Q: What does MACE-MPA-0 (machine-learned potential) give for Hf3Cr3AsP2 [P-62m]?
A: The elastic Debye temperature is 366.1 K.